Simulation summary

r²SCAN predicts that Co3Ga2Al2 in R-3m has a shear elastic modulus of 79 GPa and an elastic modulus of 198 GPa.
r²SCAN+rVV10 predicts that Ni₂Ir in Immm has a shear elastic modulus of 122 GPa and an elastic modulus of 317 GPa.
r²SCAN gives ScPt₂Si in Cmcm a shear elastic modulus of 78 GPa and an elastic modulus of 206 GPa.
r²SCAN+rVV10 gives Li2Ni3Sb2 in R3m a shear elastic modulus of 43 GPa and an elastic modulus of 113 GPa.
r²SCAN gives Ti₆NiC₄ in C2/m a shear elastic modulus of 82 GPa and an elastic modulus of 209 GPa.
r²SCAN+rVV10 predicts that CuRuO4 in Cmmm has a shear elastic modulus of 88 GPa and an elastic modulus of 232 GPa.
r²SCAN gives RhPSe in P213 a shear elastic modulus of 104 GPa and an elastic modulus of 257 GPa.
r²SCAN gives YGe₃ in Cmcm a shear elastic modulus of 57 GPa and an elastic modulus of 139 GPa.